Simulation summary

amorphous Fe82B12Co6 / r²SCAN (remark: a learned potential made the glass) / harmonic vibrational heat capacity per unit mass at 500 K 0.470 J g⁻¹ K⁻¹ / harmonic vibrational heat capacity per unit mass at 600 K 0.477 J g⁻¹ K⁻¹
amorphous La58Zr42 oxide / r2SCAN+rVV10 (remark: a learned potential made the glass) / harmonic vibrational heat capacity per unit mass at 500 K 0.426 J g⁻¹ K⁻¹ / harmonic vibrational heat capacity per unit mass at 600 K 0.436 J g⁻¹ K⁻¹
Si0.78Zr0.22O0.35N1.1 glass / r2SCAN+rVV10 (remark: a learned potential made the glass) / harmonic vibrational heat capacity per unit mass at 500 K 0.772 J g⁻¹ K⁻¹ / harmonic vibrational heat capacity per unit mass at 600 K 0.822 J g⁻¹ K⁻¹
Ta2O5-ZrO2-TiO2 glass (molar ratio 47.1:29.4:23.5) / r2SCAN+rVV10 (remark: a learned potential made the glass) / harmonic vibrational heat capacity per unit mass at 100 K 0.141 J g⁻¹ K⁻¹ / harmonic vibrational heat capacity per unit mass at 150 K 0.212 J g⁻¹ K⁻¹ / harmonic vibrational heat capacity per unit mass at 200 K 0.268 J g⁻¹ K⁻¹ / harmonic vibrational heat capacity per unit mass at 250 K 0.310 J g⁻¹ K⁻¹ / harmonic vibrational heat capacity per unit mass at 300 K 0.341 J g⁻¹ K⁻¹ / harmonic vibrational heat capacity per unit mass at 400 K 0.383 J g⁻¹ K⁻¹
amorphous La66Al34 oxynitride with 16% N / r2SCAN+rVV10 (remark: a learned potential made the glass) / harmonic vibrational heat capacity per unit mass at 500 K 0.440 J g⁻¹ K⁻¹ / harmonic vibrational heat capacity per unit mass at 600 K 0.453 J g⁻¹ K⁻¹
Fe74Si13B9Zr2Co1Cu1 glass / r²SCAN (remark: a learned potential made the glass) / harmonic vibrational heat capacity per unit mass at 500 K 0.483 J g⁻¹ K⁻¹ / harmonic vibrational heat capacity per unit mass at 600 K 0.490 J g⁻¹ K⁻¹
Ta2O5-BaO-ZrO2-GeO2 glass (molar ratio 44.9:21.7:18.8:14.5) / r2SCAN+rVV10 (remark: a learned potential made the glass) / harmonic vibrational heat capacity per unit mass at 100 K 0.142 J g⁻¹ K⁻¹ / harmonic vibrational heat capacity per unit mass at 150 K 0.204 J g⁻¹ K⁻¹ / harmonic vibrational heat capacity per unit mass at 200 K 0.252 J g⁻¹ K⁻¹ / harmonic vibrational heat capacity per unit mass at 250 K 0.288 J g⁻¹ K⁻¹ / harmonic vibrational heat capacity per unit mass at 300 K 0.316 J g⁻¹ K⁻¹ / harmonic vibrational heat capacity per unit mass at 400 K 0.352 J g⁻¹ K⁻¹
Fe69P17Ti14 glass / r²SCAN (remark: a learned potential made the glass; some cells are partly ordered) / harmonic vibrational heat capacity per unit mass at 500 K 0.476 J g⁻¹ K⁻¹ / harmonic vibrational heat capacity per unit mass at 600 K 0.481 J g⁻¹ K⁻¹
GeO2-SiO2 glass (42 mol% SiO2, balance GeO2) / r2SCAN+rVV10 (remark: a learned potential made the glass) / harmonic vibrational heat capacity per unit mass at 500 K 0.716 J g⁻¹ K⁻¹ / harmonic vibrational heat capacity per unit mass at 600 K 0.755 J g⁻¹ K⁻¹
Se63Ge20Si12As5 glass / r2SCAN+rVV10 (remark: a learned potential made the glass) / harmonic vibrational heat capacity per unit mass at 500 K 0.339 J g⁻¹ K⁻¹ / harmonic vibrational heat capacity per unit mass at 600 K 0.342 J g⁻¹ K⁻¹
amorphous Ag20Ge19Si11S50 / r2SCAN+rVV10 (remark: a learned potential made the glass) / harmonic vibrational heat capacity per unit mass at 100 K 0.259 J g⁻¹ K⁻¹ / harmonic vibrational heat capacity per unit mass at 150 K 0.327 J g⁻¹ K⁻¹ / harmonic vibrational heat capacity per unit mass at 200 K 0.368 J g⁻¹ K⁻¹ / harmonic vibrational heat capacity per unit mass at 250 K 0.394 J g⁻¹ K⁻¹ / harmonic vibrational heat capacity per unit mass at 300 K 0.410 J g⁻¹ K⁻¹ / harmonic vibrational heat capacity per unit mass at 400 K 0.429 J g⁻¹ K⁻¹
Co25Cu18.8Nb18.8Ti18.8Zr18.8 glass / r²SCAN (remark: a learned potential made the glass) / harmonic vibrational heat capacity per unit mass at 500 K 0.348 J g⁻¹ K⁻¹ / harmonic vibrational heat capacity per unit mass at 600 K 0.351 J g⁻¹ K⁻¹
Nb2O5-La2O3 glass (molar ratio 78:22) / r2SCAN+rVV10 (remark: a learned potential made the glass) / harmonic vibrational heat capacity per unit mass at 500 K 0.520 J g⁻¹ K⁻¹ / harmonic vibrational heat capacity per unit mass at 600 K 0.538 J g⁻¹ K⁻¹
Se47Ge27Te21Si5 glass / r2SCAN+rVV10 (remark: a learned potential made the glass) / harmonic vibrational heat capacity per unit mass at 100 K 0.201 J g⁻¹ K⁻¹ / harmonic vibrational heat capacity per unit mass at 150 K 0.239 J g⁻¹ K⁻¹ / harmonic vibrational heat capacity per unit mass at 200 K 0.259 J g⁻¹ K⁻¹ / harmonic vibrational heat capacity per unit mass at 250 K 0.270 J g⁻¹ K⁻¹ / harmonic vibrational heat capacity per unit mass at 300 K 0.276 J g⁻¹ K⁻¹ / harmonic vibrational heat capacity per unit mass at 400 K 0.284 J g⁻¹ K⁻¹
Ni50Al29B12Si9 glass / r²SCAN (remark: a learned potential made the glass; some cells are partly ordered) / harmonic vibrational heat capacity per unit mass at 500 K 0.573 J g⁻¹ K⁻¹ / harmonic vibrational heat capacity per unit mass at 600 K 0.583 J g⁻¹ K⁻¹
Fe76Co14B10 glass / r²SCAN (remark: a learned potential made the glass; some cells are partly ordered) / harmonic vibrational heat capacity per unit mass at 100 K 0.234 J g⁻¹ K⁻¹ / harmonic vibrational heat capacity per unit mass at 150 K 0.327 J g⁻¹ K⁻¹ / harmonic vibrational heat capacity per unit mass at 200 K 0.379 J g⁻¹ K⁻¹ / harmonic vibrational heat capacity per unit mass at 250 K 0.409 J g⁻¹ K⁻¹ / harmonic vibrational heat capacity per unit mass at 300 K 0.428 J g⁻¹ K⁻¹ / harmonic vibrational heat capacity per unit mass at 400 K 0.449 J g⁻¹ K⁻¹
Si0.56Zr0.24Al0.2O0.76N0.76 glass / r2SCAN+rVV10 (remark: a learned potential made the glass) / harmonic vibrational heat capacity per unit mass at 500 K 0.773 J g⁻¹ K⁻¹ / harmonic vibrational heat capacity per unit mass at 600 K 0.819 J g⁻¹ K⁻¹
amorphous Si55C35H10 at 2.130 g/cm³ / r2SCAN+rVV10 (remark: a learned potential made the glass) / harmonic vibrational heat capacity per unit mass at 100 K 0.215 J g⁻¹ K⁻¹ / harmonic vibrational heat capacity per unit mass at 150 K 0.390 J g⁻¹ K⁻¹ / harmonic vibrational heat capacity per unit mass at 200 K 0.546 J g⁻¹ K⁻¹ / harmonic vibrational heat capacity per unit mass at 250 K 0.675 J g⁻¹ K⁻¹ / harmonic vibrational heat capacity per unit mass at 300 K 0.778 J g⁻¹ K⁻¹ / harmonic vibrational heat capacity per unit mass at 400 K 0.923 J g⁻¹ K⁻¹
Si0.56Al0.35Zr0.09O1.03N0.53 glass / r2SCAN+rVV10 (remark: a learned potential made the glass) / harmonic vibrational heat capacity per unit mass at 500 K 0.894 J g⁻¹ K⁻¹ / harmonic vibrational heat capacity per unit mass at 600 K 0.950 J g⁻¹ K⁻¹
Ga2O3-GeO2-WO3-ZnO glass (molar ratio 17.6:35.3:23.5:23.5) / r2SCAN+rVV10 (remark: a learned potential made the glass) / harmonic vibrational heat capacity per unit mass at 100 K 0.191 J g⁻¹ K⁻¹ / harmonic vibrational heat capacity per unit mass at 150 K 0.274 J g⁻¹ K⁻¹ / harmonic vibrational heat capacity per unit mass at 200 K 0.338 J g⁻¹ K⁻¹ / harmonic vibrational heat capacity per unit mass at 250 K 0.386 J g⁻¹ K⁻¹ / harmonic vibrational heat capacity per unit mass at 300 K 0.424 J g⁻¹ K⁻¹ / harmonic vibrational heat capacity per unit mass at 400 K 0.475 J g⁻¹ K⁻¹
amorphous Al78Si22 oxynitride with 50% N / r2SCAN+rVV10 (remark: a learned potential made the glass) / harmonic vibrational heat capacity per unit mass at 500 K 0.997 J g⁻¹ K⁻¹ / harmonic vibrational heat capacity per unit mass at 600 K 1.06 J g⁻¹ K⁻¹
Te65Sb22Se13 glass / r2SCAN+rVV10 (remark: a learned potential made the glass) / harmonic vibrational heat capacity per unit mass at 100 K 0.175 J g⁻¹ K⁻¹ / harmonic vibrational heat capacity per unit mass at 150 K 0.191 J g⁻¹ K⁻¹ / harmonic vibrational heat capacity per unit mass at 200 K 0.198 J g⁻¹ K⁻¹ / harmonic vibrational heat capacity per unit mass at 250 K 0.201 J g⁻¹ K⁻¹ / harmonic vibrational heat capacity per unit mass at 300 K 0.203 J g⁻¹ K⁻¹ / harmonic vibrational heat capacity per unit mass at 400 K 0.205 J g⁻¹ K⁻¹
Fe62B33Ni5 glass / r²SCAN (remark: a learned potential made the glass) / harmonic vibrational heat capacity per unit mass at 500 K 0.557 J g⁻¹ K⁻¹ / harmonic vibrational heat capacity per unit mass at 600 K 0.571 J g⁻¹ K⁻¹
Si0.7Al0.24B0.06O0.44N0.94 glass / r2SCAN+rVV10 (remark: a learned potential made the glass) / harmonic vibrational heat capacity per unit mass at 100 K 0.187 J g⁻¹ K⁻¹ / harmonic vibrational heat capacity per unit mass at 150 K 0.344 J g⁻¹ K⁻¹ / harmonic vibrational heat capacity per unit mass at 200 K 0.488 J g⁻¹ K⁻¹ / harmonic vibrational heat capacity per unit mass at 250 K 0.613 J g⁻¹ K⁻¹ / harmonic vibrational heat capacity per unit mass at 300 K 0.719 J g⁻¹ K⁻¹ / harmonic vibrational heat capacity per unit mass at 400 K 0.877 J g⁻¹ K⁻¹